DFT results

palladium sesquioxide (Pd2O3) in Cmmm, orthorhombic was studied in DFT (r2SCAN), where its density equals 7.62 g/cm³, its cohesive energy equals 3.85 eV/atom and its states at Fermi level equals 0.296 per eV per atom. Ti2SnO6 in P-31m was studied in DD-r²SCANH with spin-orbit coupling, where its excess of the least direct gap over the band gap by DD-r2SCANH equals 0.48 eV. Within DFT (r2SCAN), the (112) Fe3Co4Ge surface in P4/mmm, tetragonal is found to have a surface energy of 2.34 J/m². Within r²SCAN+rVV10, the (10-12) surface of Ti3V2As3 in P63/mcm is found to have a work function of 4.21 eV.